Calculated properties

WC predicts that iodine incorporated on the selenium sublattice (I_Se) (site 1 of 3) in a sheet of Sb₂Se₃ (16.7% I) (remark: doubtful) has a work function Φ of 4.3 eV. GGA-PBE predicts that a neutral Zn-on-Mg antisite (site 1 of 2) in Mg3Zn2O5 in R-3m (40-atom cell) has an average nearest-neighbor outward relaxation at the defect site of 0.027 Å and a maximum change in position of a host atom of 0.029 Å. rev-vdW-DF2 predicts that GeSb₂Se₄ in R3m, no. 160 has an enthalpy of formation of -0.3 eV per atom. PET-OMat-S (machine-learned potential) gives Al₄As₂PSb in Pm, no. 6 an atomic volume of 24 Å³/atom.